Calculated properties

CrGe6In14S28 [P-1], (010) surface by DFT (r2SCAN) (remark: perhaps lowered by a distortion) → surface energy σ 0.4 J m⁻²